Calculations on acetic acid adsorbed on fluorinated monoclinic HfO2(001), with 7.6 bridging F per nm² (undissociated, 0.95 molecules/nm²) with r2SCAN+rVV10 (remark: one of several forms of this termination; the surface is metastable, as it has a lower form) yield a shortest bond from adsorbate O to surface Hf of 2.17 Å, a closest H···O hydrogen-bonding contact from adsorbate O-H to the acceptor O of 1.45 Å, a maximum adsorption-induced O–H bond length change of 0.082 Å, a maximum adsorption-induced C–O bond length change of -0.069 Å and a largest change in C-C bond length on adsorption of -0.010 Å.